Computed values

We ran mBEEF on orthorhombic ordered Cd0.25Hg0.5Zn0.25Te [#25] and found that its calculated lowest direct bandgap is 0.228 eV. When rhombohedral Y2Ru3Ni [#166] is calculated with PBEsol, the electrical resistivity at 300 K is 35 μΩ·cm. When cubic ordered Ti0.5Zr0.5Zn [#225] is calculated with revTPSS (remark: doubtful), the mean Fermi speed is 2.688 10⁵ m/s. When Mg3SSe2 [Immm] (+2% biaxial strain in the (001) plane) is calculated with LDA, the strain-induced change in total energy is 7.063 meV per atom and the average in-plane stress (σxx + σyy)/2 (tensile > 0) is 2.871 GPa. When TiGa [Pnma] is calculated with HSE06, the calculated band gap is 0.0 eV. We ran HSE06 on monoclinic Ta2Se3 [#11] (ε_biax = -3% in the (010) plane) and found that its softest optical mode frequency at q = 0 (negative if unstable) is 79.01 cm-1. We ran HSE06 on monoclinic RbNa2Sc3Te6 [#8] and found that its E_form is -1.4 eV/atom. When tetragonal AgMgSn [#107] is calculated with r2SCAN, the volume per atom is 21 Å3/atom. In experiments on unstrained HfSiO4 (amorphous), the band gap is 6.0 eV. When hexagonal HfSiO4 [#186] (using the TiSiO4 cell parameters) is calculated with DD-RSH-CAM, the calculated band gap is 9.6 eV. When monoclinic Pd7PtB4 [#8] is calculated with r2SCAN, the theoretical density is 10.67 g/cm³, the mean nearest-neighbour distance is 2.105 Å, the lattice parameter along the a axis is 9.340 Å, the b is 6.315 Å, the c is 6.949 Å and the angle between the a and c axes of the conventional cell is 131.7 degrees. We ran HSE06 on tetragonal CaScTaCu2 [#119] (remark: doubtful: it relaxed to a cell whose proportions differ from the given one's by over 8%) and found that its mean density of states in a window of roughly ±0.2 eV centred on EF is 1.075 states/eV per atom. When trigonal CdHg3Zn2Te6 [#156] is calculated with r2SCAN (remark: doubtful: the gap is so narrow that the bands may be inverted), the electron effective mass is 0.03 m0. We ran PBEsol on HfAu4Zn [Cmmm] and found that its longitudinal wave velocity of the polycrystalline aggregate is 3.453 km s⁻¹, its vt (polycrystal) is 1.306 km s⁻¹ and its Debye characteristic temperature from elastic data is 171.3 K. We ran r2SCAN on Li2ScBiTe4 [P2/m] and found that its volume per atom is 28 Å3/atom. When tetragonal Y2La2O [#123] is calculated with PBEsol, the volume per atom is 25 Å3/atom. We ran HSE06 on trigonal InAl2P2As [#156] (ε_biax = +1.5% in the (10-10) plane) and found that its calculated band gap is 1.3 eV. When CaSr3S4 [P4/mmm] is calculated with PBEsol, the Debye characteristic temperature from elastic data is 358.4 K. When MgLaAlPb2 [P3m1] is calculated with HISS, the volume per atom is 29 Å3/atom. When monoclinic CaAl2Ge2 [#12] is calculated with PBEsol, the mean density of states in a window of roughly ±0.4 eV centred on EF is 0.132 states/eV per atom. When rhombohedral B2Ga2Al3P7 [#160] is calculated with r2SCAN, the calculated band gap is 1.3 eV. When SrSiAs2 [I-42d] is calculated with HLE16, the direction-averaged hole mass mh (harmonic mean) is 0.379 m0. We ran HSE06 on rhombohedral ordered Na0.5Li0.5SnBr3 [#146] and found that its E_form is -1.2 eV/atom. We ran LDA on Hf3SiC [Pm-3m] and found that its mean density of states in a window of roughly ±0.2 eV centred on EF is 0.689 states/eV per atom. When trigonal NaGaAsH [#156] is calculated with GW (G0W0@PBE), the calculated lowest direct bandgap is 2.015 eV.